DFT (r2SCAN) run on amorphous phase of In-Ga-Zn-O with 1:2:1 cation stoichiometry, Ga atom (bonded to 5 O; 3.25 Å from the defect) at interstitial H (charge -1; as H on metal; nearest metals Ga at 1.6 Å, Zn at 2.2 Å, Zn at 2.6 Å, Ga at 3.1 Å and Ga at 3.2 Å) (remark: not checked against measurements; a learned potential made the glass; usually not the lowest form at this charge; includes a lasting rearrangement of the glass; without the cell's charged background, about 0.2 eV higher per unit of positive charge; with the core hole its sign may differ) finished: initial-state ΔBE(Ga 1s) vs. the Ga mean in the defect-free film = -0.28 eV, change in the atom's initial-state Ga 1s binding energy on introducing the defect = -0.36 eV
DFT (r2SCAN) run on orthorhombic iridium monosilicide (IrSi) in Pnma, #62, freestanding (101) thin film (t = 1.25 nm), 18 atomic planes, both surfaces ending in Ir 0.21 Å above the adjacent Si plane as cut (remark: not checked against measurements; magnetic here, unlike the bulk, perhaps spuriously) finished: excess energy with respect to bulk at 0 K = 0.341 eV atom⁻¹, energy relative to bulk, normalised to the nominal surface area (T = 0 K) = 2.40 J/m²
DFT (r2SCAN) run on interstitial O near the interface of HfO₂/SiO₂ on Si(110), 0.4 Å into the Si from interface 1, the upper (110) face of Si against SiO2, bonded to 2 Si at charge 0, bonded to 2 Si at charge -2, Fermi level at the VBM of Si, against O2 molecules (remark: one site in one model; its depth differs with its charge; not checked against measurements) finished: E^f (q = -2) = -0.67 eV
harmonic transition-state theory on optB88-vdW//rev-vdW-DF2 run on reaction Ru(C6H6)(chd)* → Ru(cyclo[CCHCHCHCHCH])(chd)* + H* on Al-terminated RuAl(100) precovered with 16.1 H per nm², 1.61 nm² cell, chd: 1,3-cyclohexadiene (remark: the same calculation in rev-vdW-DF2 missed its lab check on clean surfaces' barriers; the barrier may be too high, as the path starts above the reactants' lowest state; may be too fast, as any rise to the separated fragments isn't counted) finished: log₁₀ of the forward rate constant k_f (s⁻¹) at 200 °C = 1.1, log₁₀ of the forward rate constant k_f (s⁻¹) at 300 °C = 3.2, log₁₀ of the forward rate constant k_f (s⁻¹) at 400 °C = 4.7
RPBE on r2SCAN geometries run on WSi2 in I4/mmm, interstitial Nb (remark: not checked against measurements; may not be converged with the cell's size; it pushes an atom of W off its site) finished: solution energy of Nb relative to bulk Nb = 7.24 eV
HSE06 ΔSCF on r2SCAN+rVV10 geometries run on bare 4H-SiC(11-20), Br atom (bonded to Si of the surface) of reacted HBr (split into Br (on Si) and H (on C)), coverage 0.93 per nm² (remark: its lab check passed, but had no case like this; other products may be lower) finished: binding energy E_b of the bromine 3d5/2 level with respect to the vacuum level of the surface without adsorbates (calibrated to one measured line) = 74.13 eV
optB86b-vdW run on bilayer of GaSe-type GaInTe2 (Te-Ga-In-Te from the bottom) midway between AbbA BaaB and AbbA CbbC stacking, stacking listed bottom to top, anions in uppercase (remark: not checked against measurements) finished: electrostatic potential jump from the vacuum below to the vacuum above = -184.6 mV
DD-PBE0 on HSE06 geometries run on monoclinic hafnium oxide, substitutional F on the O site neighboring substitutional Nb on the Hf site, charge -1, spin 1/2, on the O site with 3 Hf at a mean 2.08 Å, about C1 symmetry, nucleus: Hf with 7 O at 2.01 to 2.29 Å, 4.01 Å from the atom with the most spin (remark: hardly checked against measurements for such a metal; this charge is never the stable one; the isotropic part lacks core polarization) finished: ¹⁷⁷Hf isotropic hyperfine parameter a_iso = 6.43 MHz, dipolar ¹⁷⁷Hf hyperfine coupling constant T (A∥ = a_iso + 2T) = 0.21 MHz
LAK on r2SCAN geometries run on amorphous phase of In-Ga-Zn-O with 3:1:2 cation stoichiometry, In atom (bonded to 4 O; to 5 O without the defect; 2.27 Å from the defect) at an O vacancy (charge 0; the missing O was bonded to 3 In; nearest metals In at 1.9 Å, In at 1.9 Å, In at 2.3 Å, Zn at 3.5 Å and Zn at 3.5 Å) (remark: such values missed their lab check, which had only other elements; a learned potential made the glass) finished: ¹¹⁵In quadrupole coupling C_Q (eQV_zz/h) = -164 MHz
rev-vdW-DF2 on r2SCAN+rVV10 geometries run on amorphous Si₃₆F₈O₆₈ representing fluorosilicate glass (SiOF) with 7 at.% F, reaction Si-O + H2S → Si-SH + H-O of one molecule with one Si-O bond, single 1.63 Å bond picked for low TS energy, attacked Si 4-fold coordinated by O, leaving O 2-fold coordinated by Si, bond angle at that O 132° (remark: barely checked against measurements; the glass is a bond-switching model; probably about 0.2 eV too low, to judge by coupled cluster on molecules; the highest of 2 saddles) finished: TS energy (relative to the isolated molecule and bare glass) = 1.20 eV, reaction barrier measured from the molecule's most stable state beside the bond = 1.63 eV
RPBE run on O vacancy close to the interface of polar 4H-SiC surfaces with nitrided SiO₂, 5.6 Å into the amorphous SiO2 from interface 1, the Si face, (0001), of 4H-SiC against nitrided SiO2, total charge 0, reaction: Si-Si + H2O → Si-OH + H-Si (remark: one path at one site in one model; may include a change elsewhere in the stack; not checked against measurements) finished: energy of the reaction-path starting point relative to the neutral site and H₂O at infinite separation = 0.39 eV, apparent reaction barrier measured from the isolated neutral site and gaseous H₂O = 1.38 eV, final-state energy on the reaction path, measured from the unreacted neutral site and isolated H₂O = -1.68 eV
LAK on r2SCAN geometries run on indium zinc oxide (amorphous, 1 In per 1 Zn), O atom (bonded to 2 In and 2 Zn; 3.15 Å from the defect) at an O vacancy (charge 0; the missing O was bonded to 1 In and 3 Zn; nearest metals In at 1.9 Å, Zn at 2.0 Å, Zn at 2.3 Å, Zn at 2.4 Å and In at 2.9 Å) (remark: such values missed their lab check; a learned potential made the glass; it may ionize in a larger cell; the sign means little, as η is near 1) finished: C_Q(¹⁷O) = 1.61 MHz
PBE0-D3(BJ)//ωB97X-D3(BJ) run on the gas-phase dissociation Co(CF3)(CO)4 → Co(CO)4 + CF3 (remark: not checked against measurements; the double hybrid and the other functionals disagree) finished: ΔE_diss(0 K) = 1.90 eV
RPBE on r2SCAN geometries run on cubic tungsten mononitride (WN) in Pm-3m, #221, Ge at an interstitial site (remark: not checked against measurements) finished: solution energy of Ge relative to bulk Ge = 2.85 eV
r2SCAN on HSE06 geometries run on aluminum nitride (AlN), substitutional Zn on the Al site neighboring a vacant N site, charge -1, spin 1/2, about Cs symmetry, nucleus: N with 4 Al at 1.87 to 1.91 Å, 4.84 Å from the atom with the most spin, mean of 2 alike finished: ¹⁴N NQCC = 0.15 MHz, local spin population from Voronoi analysis = 0.041 electrons
HSE06 on r2SCAN geometries run on In₂O₃ (amorphous), In atom (bonded to 6 O; 3.82 Å from the defect) at interstitial H (charge +1; as a hydroxyl; nearest metals In at 2.7 Å, In at 2.7 Å, In at 2.7 Å, In at 3.2 Å and In at 3.8 Å) (remark: such values missed their lab check, which had only other elements; a learned potential made the glass; the structure isn't a minimum in HSE06) finished: ¹¹⁵In quadrupole coupling C_Q (eQV_zz/h) = -161 MHz
HISS run on near-interface O vacancy in HfO₂/GaAs(110), 4.2 Å into the amorphous HfO2 from interface 1, the upper (110) face of GaAs against HfO2, at a site bonded to 4 Hf, Fermi level at the VBM of GaAs, against O2 molecules (remark: one site in one model; the defect moves or rebonds away from this site; a lower structure may be missing; not checked against measurements) finished: E^f (q = +2) = 3.39 eV
transition-state theory on r2SCAN+rVV10 with rev-vdW-DF2's prefactor run on one In atom on the otherwise adsorbate-free, distorted (100) surface of cubic TaN (remark: this method missed its lab check on barriers; the slab's magnetism may be an artefact; a soft, vacancy-free slab, unlike the real crystal) finished: jump rate per path in the next-easiest direction after the easiest at 25 °C = 7100 s⁻¹, jump rate per path in the next-easiest direction after the easiest at 100 °C = 330000 s⁻¹, jump rate per path in the next-easiest direction after the easiest at 250 °C = 2.6e+07 s⁻¹, jump rate per path in the next-easiest direction after the easiest at 400 °C = 2.9e+08 s⁻¹
ωB97M-V/SMD//B3LYP-D4 run on oxidative attack of aqueous H₂O₂, together with HF, on the Si–Ge bond of the SiGe model cluster SiH(GeH₃)(OH)-GeH₃, stepwise oxidation mechanism, with 3 additional explicit waters, etchant as a preformed complex at 1 M (remark: this method missed its lab check; ωB97M-V's barriers for Ge and SiGe are far above those from measured etch rates) finished: gas-phase ΔE_el part of the activation Gibbs energy at 25 °C = 26.7 kJ/mol, continuum solvation term of the activation Gibbs energy ΔG‡ at 25 °C = 11.0 kJ/mol, ΔZPE‡ at 25 °C = -3.0 kJ/mol, ΔH_therm contribution to ΔG‡(25 °C) = 2.7 kJ/mol, entropic barrier −TΔS‡ at 25 °C = 48.9 kJ/mol
B3LYP-D4/C-PCM run on the aqueous cleavage of the Si-O bond of Si(SiH3)3-OH (a cluster model of silicon) by water (helped by H3PO4), 3 further explicit waters, etchant at 1 mol/L, direct path with no adduct (remark: this method missed its lab check) finished: free energy rise between the two structures that determine the ωB97M-V barrier (25 °C) = 74.7 kJ/mol
ωB97M-V/SMD//B3LYP-D4 run on second activated complex formed as F⁻ breaks the Si–O bond of SiF₃-OSiH₃ (a cluster mimicking SiO₂) in aqueous solution, 4 further explicit waters, etchant at 1 mol/L, associative path; at this point: Si-O forms finished: Si-O WBO (bond to leaving group) = 0.64, IAO net charge q(Si) of the central atom = 2.02 e, leaving O atom charge (IAO) = -1.01 e, Si-O WBO (bond being formed) = 0.07
optB88-vdW//rev-vdW-DF2 run on Co(CH₂CHCH)(CO)₃–H bond-breaking step Co(CH₂CHCH₂)(CO)₃* → Co(CH₂CHCH)(CO)₃* + H* on Si-terminated CoSi₂(111) with 2.7 N(CH₃)₂ nm⁻² preadsorbed, surface cell area 1.49 nm² (remark: the same calculation in rev-vdW-DF2 missed its lab check on clean surfaces' barriers; any barrier to entering the layer is left out) finished: transition-state energy referenced to the vapour-phase reactant = -0.47 eV
r2SCAN on HSE06 geometries run on gallium nitride (GaN), substitutional Fe on the Ga site neighboring substitutional Zn on the Ga site, charge -1, spin 5/2, about Cs symmetry, nucleus: Zn with 4 N at 2.02 to 2.03 Å, part of the defect, 3.17 Å from the atom with the most spin finished: ⁶⁷Zn electric quadrupole coupling e²qQ/h = 3.61 MHz, local spin population from Voronoi analysis = 0.015 electrons
r2SCAN+rVV10 run on H₁₂Si₁₀₈ model of a-Si:H with 10% H, reaction Si-Si + HBr → Si-Br + H-Si of one molecule with one Si-Si bond, at one 2.43 Å bond picked for a low transition state, with the attacked Si bonded to 4 Si, and the leaving Si to 4 Si at angles of 94°, 104° and 126° to the bond, with the molecule beside it, before it reacts (remark: a learned potential made the glass) finished: q_Bader(attacked Si) = -0.02 e, Bader effective charge of the departing Si atom = -0.09 e, AIM charge on the bromine atom from the reactant molecule = -0.16 e, Bader charge on the transferred H atom = 0.14 e
r2SCAN+rVV10 run on vacancy-compensated Zn-doped Pca2₁ ZrO₂, Zn on 3.12% of cation sites and vacancies on 1.56% of O sites, (111) layer under equibiaxial strain of -2%, one Zr₃₁ZnO₆₃ special quasi-random cell, domain-wall-free polarization reversal through the tetragonal phase (remark: this method missed its lab check; real films switch at far lower fields) finished: E_c (intrinsic, max. path slope, forward) = 7.6 MV/cm, E_c,int from the path's maximum slope, backward direction = 5.5 MV/cm
r2SCAN+rVV10 run on free-standing (011) slab of monoclinic (P21/c) Hf₀.₅Zr₀.₅O₂ with 8 cation layers, Hf and Zr alternating plane by plane, 1 surface O swapped for 2 Cl apiece on each side of a cell of area 38 Å² (remark: not checked against measurements) finished: cation sublattice layer spacing L7–L8 (L1 at the face with the higher vacuum level E_vac) = 1.473 Å
ωB97M-V//ωB97X-D3(BJ) run on dipolar dissociation (DD) of an isolated GaCl₂(NiPr₂) molecule by electron impact to give GaCl₂⁻ and isomerized NiPr₂⁺ (remark: not checked against measurements) finished: minimum energy thermochemically required for the reaction at 0 K = 4.62 eV
transition-state theory with Eckart tunneling on ωB97M-V//ωB97X-D3(BJ) run on bimolecular gas-phase abstraction step GeH₃ + SiH₂I₂ → GeH₃I + SiH₂I finished: log10 of the fraction of collisions leading to reaction at 100 °C (high-pressure limit) = -8.0, log10 of the fraction of collisions leading to reaction at 200 °C (high-pressure limit) = -7.1, log10 of the fraction of collisions leading to reaction at 300 °C (high-pressure limit) = -6.4, log10 of the fraction of collisions leading to reaction at 400 °C (high-pressure limit) = -6.0
r2SCAN+rVV10 run on tetragonal (P42/nmc) ZrO2 with Mg on 6.25% of the cation sites and Mo on 6.25% of the cation sites, stress-free, one quasi-random Zr28Mg2Mo2O64 cell finished: effective coordination number (ECN) of O = 3.1, mean bond length at O sites = 2.104 Å
optB88-vdW//rev-vdW-DF2 run on (CH₃)₂NNH₂* → CH₃N(CH₂)NH₂* + H* on Ru(0001) with 3.1 Me-amd per nm², 1.59 nm² cell, Me-amd: N,N'-dimethylacetamidinate (remark: the same calculation in rev-vdW-DF2 missed its lab check on clean surfaces' barriers; the clean surface's cell may differ in width) finished: difference in gas-referenced transition-state energy between the covered and clean surfaces (covered − clean) = 1.39 eV
binary-encounter-Bethe (BEB) theory on G0W0 levels//ωB97X-D3(BJ) run on gaseous RuHCl3, name: trichlorohydridoruthenium (remark: not checked against measurements; a ground state's spin is unsure) finished: k_ion (Maxwellian electrons, k_BT = 2 eV) = 3.6e-16 m³/s, k_ion (Maxwellian electrons, k_BT = 3 eV) = 3.2e-15 m³/s, k_ion (Maxwellian electrons, k_BT = 5 eV) = 2.2e-14 m³/s, k_ion (Maxwellian electrons, k_BT = 10 eV) = 1.1e-13 m³/s
HSE06 on r2SCAN geometries run on amorphous Ga-Zn oxide (Ga:Zn = 5:1), O atom (bonded to 3 Ga; 3.63 Å from the defect) at an O vacancy holding one H (charge +1; as H on metal; the missing O was bonded to 3 Ga; nearest metals Ga at 1.8 Å, Ga at 2.1 Å, Ga at 2.9 Å, Ga at 3.1 Å and Ga at 3.7 Å) (remark: such values missed their lab check; a learned potential made the glass; includes a lasting rearrangement of the glass) finished: C_Q(¹⁷O) = 5.10 MHz